Na4BaSb2 [R-3m] by r2SCAN+rVV10 => Na–Sb nearest-neighbor distance 3.04 Å, Ba–Sb nearest-neighbor distance 3.72 Å
BaCuLaS3 [No. 62] by r2SCAN+rVV10 => Cu–S nearest-neighbor distance 2.33 Å, La–S nearest-neighbor distance 2.85 Å, Ba–S nearest-neighbor distance 3.17 Å